Simulation summary

compound, case, functional, remark, result
an N dangling bond (backed by two Si and one Ga) near the interface of Si3N4 on the polar faces of GaN, "1.1 Å into the amorphous Si3N4 from interface 1, the Ga face, (0001), of GaN against Si3N4, total charge 0, reaction: N-H + H′2 → N-H′ + HH′", HSE06 + transition-state theory with a kT/h prefactor, one path at one site in one model; not checked against measurements, "log10(k_forward [s⁻¹]), ZPE included, at 125 °C -23.8; log10(k_forward [s⁻¹]), ZPE included, at 400 °C -8.5; base-10 logarithm of the reverse rate constant (s⁻¹) including zero-point energy at 125 °C -23.8; base-10 logarithm of the reverse rate constant (s⁻¹) including zero-point energy at 400 °C -8.5"
trivalent silicon defect bonded to three oxygen atoms near the SiO2/Si(110) interface in model 2, "3.5 Å into the amorphous SiO2 from interface 1, total charge 0, reaction: Si• + H2 → Si-H + H", r2SCAN+rVV10 + transition-state theory with a kT/h prefactor, one path at one site in one model; the same calculation in HSE06 missed its lab check, "log10(k_forward [s⁻¹]), ZPE included, at 125 °C 6.0; log10(k_forward [s⁻¹]), ZPE included, at 400 °C 9.1; base-10 logarithm of the reverse rate constant (s⁻¹) including zero-point energy at 125 °C 10.7; base-10 logarithm of the reverse rate constant (s⁻¹) including zero-point energy at 400 °C 11.9"
•N=Si2 center near the interface of Si2N2O on Si(001), "0.9 Å into the amorphous Si2N2O from interface 1, total charge 0, reaction: N-H → bare N + H in a nearby bond", HSE06 + transition-state theory with a kT/h prefactor, one path at one site in one model; the bonds that change differ from those named; not checked against measurements, "log10(k_forward [s⁻¹]), ZPE included, at 125 °C -18.2; log10(k_forward [s⁻¹]), ZPE included, at 400 °C -5.3"
near-interface Si dangling bond with three Si back-bonds at HfSiO4/Si(001), "0.6 Å into the Si from interface 1, the upper (001) face of Si against HfSiO4, total charge 0, reaction: Si-H → bare Si + H in a nearby bond", r2SCAN + transition-state theory with a kT/h prefactor, one path at one site in one model; the same calculation in HSE06 missed its lab check, "log10(k_forward [s⁻¹]), ZPE included, at 125 °C -16.9; log10(k_forward [s⁻¹]), ZPE included, at 400 °C -4.5; base-10 logarithm of the reverse rate constant (s⁻¹) including zero-point energy at 125 °C 1.8; base-10 logarithm of the reverse rate constant (s⁻¹) including zero-point energy at 400 °C 6.6"
regular germanium-germanium bond close to the Ge(001)/nitrided GeO2 interface, "1.1 Å into the Ge from interface 2, total charge 0, reaction: among the atoms of Ge-Ge + HF, a step that breaks Ge-Ge and F-H and forms Ge-H, Ge-H and Ge-F", HSE06 + transition-state theory with a kT/h prefactor, one path at one site in one model; a more direct path may be much lower; not checked against measurements, "log10(k_forward [s⁻¹]), ZPE included, at 125 °C -9.4; log10(k_forward [s⁻¹]), ZPE included, at 400 °C 0.0; base-10 logarithm of the reverse rate constant (s⁻¹) including zero-point energy at 125 °C -0.8; base-10 logarithm of the reverse rate constant (s⁻¹) including zero-point energy at 400 °C 5.1"
near-interface Ge dangling bond with two Si and one Ge back-bonds at SiO2 on strain-relaxed Si0.75Ge0.25(001), "0.9 Å into the Si0.75Ge0.25 from interface 1, total charge 0, reaction: Ge• + H2 → Ge-H + H", HISS + transition-state theory with a kT/h prefactor, "one path at one site in one model; the released atom ends up bonded, not free; an end point may not be fully relaxed; the same calculation in HSE06 missed its lab check", "log10(k_forward [s⁻¹]), ZPE included, at 125 °C -3.0; log10(k_forward [s⁻¹]), ZPE included, at 400 °C 3.8; base-10 logarithm of the reverse rate constant (s⁻¹) including zero-point energy at 125 °C 7.5; base-10 logarithm of the reverse rate constant (s⁻¹) including zero-point energy at 400 °C 9.9"
Si dangling bond with two Ge back bonds and one O back bond near the interface between a HfO2/SiO2 stack and Si0.75Ge0.25(001) strained to the Si lattice constant, "0.4 Å into the Si0.75Ge0.25 from interface 4, the lower (001) face of Si0.75Ge0.25 against SiO2, total charge 0, reaction: Si-H → H in one of that atom's back bonds", RPBE + transition-state theory with a kT/h prefactor, one path at one site in one model; the same calculation in HSE06 missed its lab check, "log10(k_forward [s⁻¹]), ZPE included, at 125 °C -7.5; log10(k_forward [s⁻¹]), ZPE included, at 400 °C 1.1"
a Si dangling bond (backed by three O) near the interface of SiO2 on the polar faces of 4H-SiC, "4.6 Å into the amorphous SiO2 from interface 1, the Si face, (0001), of 4H-SiC against SiO2, total charge 0, reaction: Si-H + HCl → Si-Cl + H2", HISS + transition-state theory with a kT/h prefactor, one path at one site in one model; an end point may not be fully relaxed; not checked against measurements, "log10(k_forward [s⁻¹]), ZPE included, at 125 °C -9.2; log10(k_forward [s⁻¹]), ZPE included, at 400 °C 0.1"
missing O atom near the interface of amorphous HfO2 with amorphous InGa3Zn2O8, "1.4 Å into the amorphous InGa3Zn2O8 from interface 1, total charge +1, reaction: H in the O vacancy → the vacancy + H on a nearby anion", HSE06 + transition-state theory with a kT/h prefactor, one path at one site in one model; not checked against measurements, "log10(k_forward [s⁻¹]), ZPE included, at 125 °C 4.6; log10(k_forward [s⁻¹]), ZPE included, at 400 °C 8.2; base-10 logarithm of the reverse rate constant (s⁻¹) including zero-point energy at 125 °C -2.0; base-10 logarithm of the reverse rate constant (s⁻¹) including zero-point energy at 400 °C 4.3"
"unsaturated bond on a Ga atom bonded to three N atoms, close to the interface of SiO2 on the polar faces of GaN", "0.7 Å into the GaN from interface 1, the Ga face, (0001), of GaN against SiO2, total charge 0, reaction: Ga-H + H2O → Ga-OH + H2", HISS + transition-state theory with a kT/h prefactor, "one path at one site in one model; the molecule starts bonded to another atom; an end point may not be fully relaxed; more than one step, with one saddle converged; not checked against measurements", "log10(k_forward [s⁻¹]), ZPE included, at 125 °C -23.9; log10(k_forward [s⁻¹]), ZPE included, at 400 °C -8.7"
missing O atom near the interface of a HfO2 film on Si(001), "0.3 Å into the amorphous HfO2 from interface 1, the upper (001) face of Si against HfO2, total charge +1, reaction: H in the O vacancy → the vacancy + H on a nearby anion", HISS + transition-state theory with a kT/h prefactor, one path at one site in one model; not checked against measurements, "log10(k_forward [s⁻¹]), ZPE included, at 125 °C -15.1; log10(k_forward [s⁻¹]), ZPE included, at 400 °C -3.4; base-10 logarithm of the reverse rate constant (s⁻¹) including zero-point energy at 125 °C -15.1; base-10 logarithm of the reverse rate constant (s⁻¹) including zero-point energy at 400 °C -3.4"
an O vacancy near the interface of amorphous HfO2 on amorphous SiO2, "1.5 Å into the amorphous SiO2 from interface 1, total charge +1, reaction: H in the O vacancy → the vacancy + H on a nearby anion", HISS + transition-state theory with a kT/h prefactor, one path at one site in one model; may include a change elsewhere in the stack; not checked against measurements, "log10(k_forward [s⁻¹]), ZPE included, at 125 °C -20.8; log10(k_forward [s⁻¹]), ZPE included, at 400 °C -6.8; base-10 logarithm of the reverse rate constant (s⁻¹) including zero-point energy at 125 °C 8.2; base-10 logarithm of the reverse rate constant (s⁻¹) including zero-point energy at 400 °C 10.3"
regular Al–O bond near the interface between amorphous In3GaZn2O8 and amorphous Al2O3 on top of it, "2.8 Å into the amorphous Al2O3 from interface 2, total charge 0, reaction: among the atoms of Al-O + HF, a step that breaks O-Al, Al-O, Al-O and O-H and forms Al-O, Al-O and O-H", RPBE + transition-state theory with a kT/h prefactor, "one path at one site in one model; a more direct path may be much lower; an end point may not be fully relaxed; more than one step, with one saddle converged; not checked against measurements", "log10(k_forward [s⁻¹]), ZPE included, at 125 °C 5.8; log10(k_forward [s⁻¹]), ZPE included, at 400 °C 8.9; base-10 logarithm of the reverse rate constant (s⁻¹) including zero-point energy at 125 °C 4.5; base-10 logarithm of the reverse rate constant (s⁻¹) including zero-point energy at 400 °C 8.2"
non-defective Al–O bond near the a-Al2O3/In2O3(001) (bixbyite) interface, "2.8 Å into the amorphous Al2O3 from interface 1, total charge 0, reaction: Al-O + H2 → Al-H + H-O", HISS + transition-state theory with a kT/h prefactor, one path at one site in one model; the bonds that change differ from those named; not checked against measurements, "log10(k_forward [s⁻¹]), ZPE included, at 125 °C 1.4; log10(k_forward [s⁻¹]), ZPE included, at 400 °C 6.3; base-10 logarithm of the reverse rate constant (s⁻¹) including zero-point energy at 125 °C 4.2; base-10 logarithm of the reverse rate constant (s⁻¹) including zero-point energy at 400 °C 8.0"
an N vacancy near the interface of Al2SiO5 on GaN(0001), "1.5 Å into the GaN from interface 1, the Ga face, (0001), of GaN against Al2SiO5, total charge +2, reaction: H in the N vacancy → the vacancy + H on a nearby anion", HSE06 + transition-state theory with a kT/h prefactor, one path at one site in one model; not checked against measurements, "log10(k_forward [s⁻¹]), ZPE included, at 125 °C -13.8; log10(k_forward [s⁻¹]), ZPE included, at 400 °C -2.7; base-10 logarithm of the reverse rate constant (s⁻¹) including zero-point energy at 125 °C -1.8; base-10 logarithm of the reverse rate constant (s⁻¹) including zero-point energy at 400 °C 4.4"
near-interface Ge dangling bond with three Ge back-bonds at SiO2/Ge(001), "0.7 Å into the Ge from interface 1, total charge 0, reaction: Ge• + H2 → Ge-H + H", HSE06 + transition-state theory with a kT/h prefactor, one path at one site in one model; not checked against measurements, "log10(k_forward [s⁻¹]), ZPE included, at 125 °C -5.2; log10(k_forward [s⁻¹]), ZPE included, at 400 °C 2.5"
ordinary oxygen site in the vicinity of the interface of amorphous SiO2 on amorphous InGaZnO4, "4.2 Å into the amorphous InGaZnO4 from interface 1, total charge +1, reaction: O-H → H on another O, sought towards the channel's middle", HSE06 + transition-state theory with a kT/h prefactor, one path at one site in one model; the reactants have a lower arrangement; not checked against measurements, "log10(k_forward [s⁻¹]), ZPE included, at 125 °C 10.2; log10(k_forward [s⁻¹]), ZPE included, at 400 °C 11.5"
As dangling bond (back-bonded to two Ga and one Al) near the Al2O3/As-terminated GaAs(001) interface, "1.0 Å into the GaAs from interface 2, the lower As-terminated (001) face of GaAs against Al2O3, total charge 0, reaction: As-H → bare As + H in a nearby bond", r2SCAN + transition-state theory with a kT/h prefactor, one path at one site in one model; the bonds that change differ from those named; not checked against measurements, "log10(k_forward [s⁻¹]), ZPE included, at 125 °C -6.1; log10(k_forward [s⁻¹]), ZPE included, at 400 °C 1.9"
regular Zn–O bond near the interface between amorphous InGaZn4O7 and amorphous HfO2 on top of it, "0.2 Å into the amorphous HfO2 from interface 1, total charge 0, reaction: Zn-O + H2 → Zn-H + H-O", HISS + transition-state theory with a kT/h prefactor, one path at one site in one model; an end point may not be fully relaxed; the reactants have a lower arrangement; not checked against measurements, "log10(k_forward [s⁻¹]), ZPE included, at 125 °C 10.6; log10(k_forward [s⁻¹]), ZPE included, at 400 °C 11.8"
N dangling bond (backed by two Si and one Ga) near the interface of Si3N4 on the polar faces of Al0.25Ga0.75N, "1.4 Å into the amorphous Si3N4 from interface 1, the metal face, (0001), of Al0.25Ga0.75N against Si3N4, total charge 0, reaction: N• + H2 → N-H + H", HISS + transition-state theory with a kT/h prefactor, one path at one site in one model; the dangling bond's spin starts on another atom; an end point may not be fully relaxed; not checked against measurements, "log10(k_forward [s⁻¹]), ZPE included, at 125 °C 4.4; log10(k_forward [s⁻¹]), ZPE included, at 400 °C 8.1; base-10 logarithm of the reverse rate constant (s⁻¹) including zero-point energy at 125 °C 4.2; base-10 logarithm of the reverse rate constant (s⁻¹) including zero-point energy at 400 °C 8.0"
missing O atom near the interface of amorphous Al2O3 with amorphous InGaZn4O7, "0.1 Å into the amorphous Al2O3 from interface 1, total charge +1, reaction: H in the O vacancy → the vacancy + H on a nearby anion", HSE06 + transition-state theory with a kT/h prefactor, one path at one site in one model; not checked against measurements, "log10(k_forward [s⁻¹]), ZPE included, at 125 °C -5.8; log10(k_forward [s⁻¹]), ZPE included, at 400 °C 2.1; base-10 logarithm of the reverse rate constant (s⁻¹) including zero-point energy at 125 °C 2.7; base-10 logarithm of the reverse rate constant (s⁻¹) including zero-point energy at 400 °C 7.1"
ordinary oxygen site in the vicinity of the interface of amorphous HfO2 on amorphous InGaZnO4, "2.8 Å into the amorphous InGaZnO4 from interface 2, total charge +1, reaction: O-H → H on another O, sought towards the channel's middle", HSE06 + transition-state theory with a kT/h prefactor, one path at one site in one model; not checked against measurements, "log10(k_forward [s⁻¹]), ZPE included, at 125 °C 8.1; log10(k_forward [s⁻¹]), ZPE included, at 400 °C 10.3"
Ge dangling bond (back-bonds to two Ge and one Si) near the interface of SiO2 on strain-relaxed Si0.25Ge0.75(001), "0.5 Å into the Si0.25Ge0.75 from interface 2, total charge 0, reaction: Ge• + H2 → Ge-H + H", LC-ωPBE + transition-state theory with a kT/h prefactor, "one path at one site in one model; the released atom ends up bonded, not free; more than one step, with one saddle converged; the same calculation in HSE06 missed its lab check", "log10(k_forward [s⁻¹]), ZPE included, at 125 °C -2.4; log10(k_forward [s⁻¹]), ZPE included, at 400 °C 4.1"
"Si dangling bond with one Ge, one O and one Si neighbour near the interface of HfO2/SiO2 on (001)-oriented Si0.5Ge0.5 strained to Si", "0.7 Å into the Si0.5Ge0.5 from interface 1, the upper (001) face of Si0.5Ge0.5 against SiO2, total charge 0, reaction: Si• + H2 → Si-H + H", LC-ωPBE + transition-state theory with a kT/h prefactor, "one path at one site in one model; the released atom ends up bonded, not free; the same calculation in HSE06 missed its lab check", "log10(k_forward [s⁻¹]), ZPE included, at 125 °C -1.0; log10(k_forward [s⁻¹]), ZPE included, at 400 °C 4.9; base-10 logarithm of the reverse rate constant (s⁻¹) including zero-point energy at 125 °C 1.8; base-10 logarithm of the reverse rate constant (s⁻¹) including zero-point energy at 400 °C 6.6"